1. B12 Co2 Na2 O21 [C2/c]: r2SCAN+U average Na Bader charge 0.91 e, average Co Bader charge 1.46 e, average B Bader charge 2.43 e, average O Bader charge -1.62 e
2. Ga4 Ni1 Pd3 Sr2 [P-4m2]: DFT (r2SCAN) electric field gradient Vzz at Sr 0.98 ×10²¹ V/m², Sr quadrupolar asymmetry parameter ηQ 0.09, unsigned quadrupole coupling constant (QCC) of Sr 7.26 MHz, highest Sr NQR frequency 1.21 MHz, electric field gradient Vzz at Ni 1.09 ×10²¹ V/m², Ni quadrupolar asymmetry parameter ηQ 0.00
3. As1 Cd4 I1 Te2 [I-42m]: r2SCAN+rVV10 electric field gradient Vzz at Te 0.137 ×10²¹ V/m², Te quadrupolar asymmetry parameter ηQ 0.00, electric field gradient Vzz at I -3.49 ×10²¹ V/m², I quadrupolar asymmetry parameter ηQ 0.00, unsigned quadrupole coupling constant (QCC) of I 58.1 MHz, highest I NQR frequency 17.4 MHz
4. ThSiO4 [P21/c]: DFT (r2SCAN) average Th Bader charge 2.91 e, average Si Bader charge 3.31 e, average O Bader charge -1.56 e
5. Ba1 In2 Pd1 Pt1 [P4/nmm]: DFT (r2SCAN) C_abs/V of a small sphere in water (400–700 nm) 29 μm²/μm³, C_abs/V of a small sphere in water (700–1350 nm) 5.6 μm²/μm³
6. F5 O1 Sb1 Tl2 [I4mm]: r2SCAN+rVV10 shifted to the HSE06 gap photon energy hν at the 1 per micron onset of direct absorption 4.24 eV, calculated offset of the absorption onset above the band gap 0.00 eV, photon energy hν at the 10 per micron onset of direct absorption 4.44 eV, α_direct at λ = 589 nm 0.00 per μm, ideal PCE at 0.5 μm absorber thickness (direct transitions only) 0.0 %
7. Al2 Ca1 P2 [P6_3/mmc]: DFT (r2SCAN) 11 component of the elastic stiffness tensor in Voigt notation 151 GPa, 12 component of the elastic stiffness tensor in Voigt notation 37.5 GPa, 13 component of the elastic stiffness tensor in Voigt notation 35.0 GPa, 33 component of the elastic stiffness tensor in Voigt notation 142 GPa, 44 component of the elastic stiffness tensor in Voigt notation 46.3 GPa
8. Cl6 Cr1 Li2 Na1 [C2/c]: r2SCAN+U effective mass of electrons 12.00 m_e
9. Cu2 Pb1 S4 Si1 [P3_221]: DFT (r2SCAN) effective mass of electrons 0.97 m_e
10. VFe4Rh [F-43m]: DFT (r2SCAN) calculated E_gap 0.00 eV
11. Ba4 Ga1 Ir2 O10 [Cmc2_1]: DFT (r2SCAN) n-type DOS effective mass 10 m_e, effective conduction band density of states (300 K) 8.1e+20 cm⁻³, energy distance to the next-lowest conduction band with the same spin orientation 0.00 eV, hole effective mass 3.5 m_e, valence-band density-of-states effective mass 3.3 m_e, effective density of states at the valence band edge at 300 K 1.5e+20 cm⁻³
12. chlorogermane [Cmc2_1]: r2SCAN+rVV10 unsigned quadrupole coupling constant (QCC) of Cl 38.6 MHz, highest Cl NQR frequency 19.4 MHz
13. Br8 Cs1 Fe2 [C2/m]: r2SCAN+U+rVV10 average Cs Bader charge 0.87 e, average Fe Bader charge 1.41 e, average Br Bader charge -0.46 e
14. Mg1 Pt9 V2 [P4/mmm]: DFT (r2SCAN) ρλ along the worst axis 23.7 ×10⁻¹⁶ Ω m²
15. Ni1 O6 Os1 Sr1 [P312]: r2SCAN+U enthalpy of formation -1.66 eV per atom
16. Mg15 Mn1 [P-6m2]: DFT (r2SCAN) 11 component of the elastic stiffness tensor in Voigt notation 73.3 GPa, 12 component of the elastic stiffness tensor in Voigt notation 29.9 GPa, 13 component of the elastic stiffness tensor in Voigt notation 19.4 GPa, 33 component of the elastic stiffness tensor in Voigt notation 82.4 GPa, 44 component of the elastic stiffness tensor in Voigt notation 25.7 GPa
17. Ga3 Si2 Sr2 [C2/m]: DFT (r2SCAN) unscreened plasma energy of the conduction electrons 3.82 eV, minimum unscreened plasma energy over polarizations 2.98 eV, energy of the lowest plasmon mode 12.82 eV, fraction of incident sunlight absorbed by an opaque specimen 48 %, daylight transmittance of a 10 nm film 22 %, spectral extent of optical hyperbolicity 0.00 eV
18. ordered Hf0.5Ti0.5Zn3 [P4/mmm]: DFT (r2SCAN) average QTAIM atomic volume of Hf 14.8 Å^3, average QTAIM atomic volume of Ti 11.2 Å^3, average QTAIM atomic volume of Zn 16.1 Å^3
19. B1 Li1 Se3 [P-1]: DFT (r2SCAN) enthalpy of formation -0.50 eV per atom
20. Au1 Cu1 Pt1 Zn1 [Pmmm]: DFT (r2SCAN) average QTAIM atomic volume of Pt 18.2 Å^3, average QTAIM atomic volume of Cu 10.8 Å^3, average QTAIM atomic volume of Au 17.8 Å^3, average QTAIM atomic volume of Zn 10.5 Å^3
21. FeCu2Zn [P4mm]: DFT (r2SCAN) electric field gradient Vzz at Fe 5.67 ×10²¹ V/m², Fe quadrupolar asymmetry parameter ηQ 0.00, electric field gradient Vzz at Zn -1.89 ×10²¹ V/m², Zn quadrupolar asymmetry parameter ηQ 0.00, unsigned quadrupole coupling constant (QCC) of Zn 5.57 MHz, highest Zn NQR frequency 1.67 MHz
22. Sc3PTe2 [C2/m]: DFT (r2SCAN) ρλ along the worst axis 40.4 ×10⁻¹⁶ Ω m²
23. Fe2 Sb3 Se1 [Pm]: DFT (r2SCAN) electric field gradient Vzz at Se 9.61 ×10²¹ V/m², Se quadrupolar asymmetry parameter ηQ 0.55
24. Ag1 Mg4 Sr1 [Pmma]: DFT (r2SCAN) unscreened plasma energy of the conduction electrons 4.67 eV, minimum unscreened plasma energy over polarizations 3.36 eV, energy of the lowest plasmon mode 9.40 eV, negative of the ratio of the real to the imaginary part of the permittivity at 633 nm 0.89, fraction of incident sunlight absorbed by an opaque specimen 24 %, daylight transmittance of a 10 nm film 27 %